Calculated properties

Ru(0001)-(2×2) with 0.25 ML of O in hcp sites, C atom (in C2H6Al; bonded to 3 H and Al, and to Ru of the surface) of reacted AlMe3 (split into C2H6Al (on O and Ru) and CH3 (on Ru)), adsorbate coverage of 0.99 per nm² / r²SCAN ΔSCF on r²SCAN+rVV10 geometries (remark: not checked against measurements; other products may be lower) / C 1s core-level shift with respect to C bound to 3 H and Al in gaseous TMA, after addition of the adsorbate-free surface work function: -0.91 eV / initial-state part of the C 1s shift (relative to C bonded to 3 H and Al in gaseous AlMe3, after adding the adsorbate-free surface's work function): 1.83 eV / final-state (screening) part of the C 1s shift (relative to C bonded to 3 H and Al in gaseous AlMe3, after adding the adsorbate-free surface's work function): -2.74 eV
silicon-I, Ge_Si-Vac_Si, net magnetization 0 μB (q = 0), 1 μB (q = -1), metastable geometry for q = -1 / DD-r²SCAN (remark: the spin is unsure) / mass-weighted atomic displacement between the relaxed 0 and -1 charge states: 3.05 amu^½ Å / ΔR_max between charge states 0 and -1: 0.24 Å
amorphous indium gallium oxide with an atomic In:Ga ratio of 3:1, O atom (neighbours In at 2.13 Å (which has 7 O), In at 2.14 Å (5 O), In at 2.16 Å (6 O), In at 2.32 Å (6 O)), melt-quench model no. 1, without defects, 1 eV smearing, energy calibration from the experimental ZnO peak position / r²SCAN with half a core hole (remark: not checked against measurements; a learned potential made the glass) / O K-edge XANES peak height (absolute cross section, peak 1 of 2): 1.05 Mb / O K-edge absorption cross section at the 2nd of 2 peaks: 1.22 Mb
gaseous SiCl2(NH2)2, name: diaminodichlorosilane / CCSD(T)//ωB97X-D3(BJ) (remark: not checked against measurements; the ion is at best metastable) / EA_ad: -0.19 eV / VDE of the anion: 2.11 eV
amorphous In-Ga-Zn oxide (In:Ga:Zn = 1:3:2), O atom (neighbours Ga at 1.91 Å (which has 4 O), Ga at 1.95 Å (5 O), Zn at 2.20 Å (5 O), In at 2.33 Å (6 O)), defect-free, quenched sample 1, 1 eV broadening, energy scale calibrated to ZnO's measured peak / LAK with a full core hole on r²SCAN geometries (remark: not checked against measurements; a learned potential made the glass) / O K-edge XANES peak height (absolute cross section, peak 1 of 4): 1.08 Mb / O K-edge absorption cross section at the 2nd of 4 peaks: 1.13 Mb / O K-edge NEXAFS cross section at the 3rd of 4 maxima: 0.60 Mb / O K-edge absorption cross section at the 4th of 4 peaks: 0.31 Mb
a-InGaZnO (In:Ga:Zn = 1:3:6), O atom (bonded to 4 Zn; to 3 Zn without the defect; 3.35 Å from the defect) at interstitial H (charge -1; as a hydroxyl; nearest metals Zn at 2.5 Å, Ga at 2.5 Å, In at 2.6 Å, Zn at 2.6 Å and Zn at 2.9 Å) / r²SCAN (remark: such values missed their lab check; a learned potential made the glass; metals trap two of the electrons, and in HSE06 such forms are almost never as stable as charge +1; includes a lasting rearrangement of the glass) / ¹⁷O QCC (C_Q): -1.84 MHz / EFG tensor asymmetry: 0.48
amorphous InGaZnO4, O atom (bonded to 1 In and 2 Ga; to 2 In and 2 Ga without the defect; 2.82 Å from the defect) at an O vacancy holding one H (charge -1; as H on metal; the missing O was bonded to 3 In and 1 Zn; nearest metals Zn at 1.6 Å, In at 2.0 Å, In at 2.3 Å, In at 2.5 Å and Ga at 3.6 Å) / LAK on r²SCAN geometries (remark: such values missed their lab check; a learned potential made the glass; metals trap two of the electrons, and in HSE06 such forms are almost never as stable as charge +1) / ¹⁷O QCC (C_Q): -3.18 MHz
gaseous WF4(OMe2), name: (dimethyl ether)tetrafluorotungsten / ωB97M-V//ωB97X-D3(BJ) (remark: not checked against measurements) / adiabatic electron affinity for forming the anion as weakly bound fragments: 1.66 eV
bare W(110), full inhibitor layer of (dimethylamino)trimethylsilane (bound by SiMe3(NMe2) → SiC5H14N* + ½ H2), 1.48 nm² cell, 2.0 molecules per nm² / r²SCAN+rVV10 / E_vac − EF: 2.84 eV
Al₂NiSc (space group Cmcm, No. 63), monocrystalline, zero surface specularity, mean over crystallographic orientations / r²SCAN + a Boltzmann size-effect model (remark: not checked against measurements; its bulk resistivity comes from a calculation that missed its lab check) / 295 K resistivity of a 5 nm-thick film: 37.5 μΩ·cm / 295 K resistivity of a 10 nm-thick film: 28.3 μΩ·cm / 295 K resistivity of a 20 nm-thick film: 23.5 μΩ·cm / 295 K resistivity of a 50 nm-thick film: 20.7 μΩ·cm
LaRe₂Si₂ (space group Imma, No. 74), r2SCAN-optimized geometry with lattice parameters a < b < c / r²SCAN + spin-orbit coupling + Boltzmann transport with a constant mean free path (remark: the same calculation in r2SCAN missed its lab check; so anisotropic that a polycrystal's value can lie far from the mean) / Hall carrier concentration nH at 295 K (from the magnitude of the mean RH): 16.5 ×10²² cm⁻³ / μH/λ at 295 K (mean free path λ in nm): 0.110 cm²/Vs
polar o-ZrO₂ with 6.25% of the cations replaced by Sn, fully relaxed Zr₃₀Sn₂O₆₄ supercell, one special quasi-random structure / r²SCAN (remark: not checked against measurements) / VRH bulk modulus: 177 GPa / Hill-averaged shear modulus: 101 GPa
a-Si₄O₅N₂, reaction Si-O + HF → Si-F + H-O of one molecule with one Si-O bond, product structure, for one Si–O bond (1.64 Å, Si–O–Si angle 125°) chosen for a low-lying TS, with 3 O and 1 N around the attacked Si and 2 Si around the leaving O / r²SCAN+rVV10 (remark: a learned potential made the glass; the attacked bond doesn't fully break) / r(Si_attacked–O_leaving): 2.01 Å / Si···F separation of the attacked centre and the guest molecule's F: 1.65 Å / F(molecule)–H(transferred) distance: 1.90 Å / distance between the leaving O and the transferred H: 0.99 Å
gaseous Mg(SMe)2 / PBE0-D3(BJ) / Mg-S internuclear separation (center-ligand): 2.284 Å / intrinsic atomic orbital (IAO) charge of the central Mg atom: 1.45 e / Bader charge of the central Mg atom: 1.59 e
single H₂ molecule interacting with a perfect freestanding hexagonal SiO₂ bilayer / HSE06-D3(BJ) on r²SCAN+rVV10 geometries (remark: r2SCAN+rVV10 missed its lab check on the few such cases measured; partly strain, at r2SCAN+rVV10's lattice constant) / energy at the top of the permeation barrier, measured from the gas-phase level: 0.185 eV / ΔE‡ for passage through the sheet from the physisorption well: 0.247 eV / barrier height from the potential well within the aperture to the top of the permeation energy profile: 0.277 eV
Nb(110) at a terrace loading of 0.8 F/nm², etch step *NbF2 + *F → NbF3(g) (the Nb is an adatom, and takes F from the terrace), simulation cell with a 1.23 nm² cross-section parallel to the surface / r²SCAN+rVV10 (remark: the open-shell product is less sure) / ΔZPE for the step to the separated products: -0.07 eV